Compound; Space group; Method; Remark; Formation energy per atom [eV/atom]
Au2Ag3Pd3In2; Pm; GGA-PBE; doubtful: it includes the strain energy of another functional's geometry; -0.06